First-principles data

We ran rev-vdW-DF2 with spin-orbit coupling on a bilayer of α-In2Se3-type In2S3 (fourfold side down) on α-In2Se3-type In2S3 (fourfold side up) in AcBbA BcCaB stacking (at +2% biaxial strain, sites lettered from the bottom, anions in capitals) (remark: not checked against measurements; a layer's own planes slip at some shifts, so it may keep its form only by symmetry) and found that its difference in mean electrostatic potential at the atomic sites (upper layer minus lower) is 28.6 mV.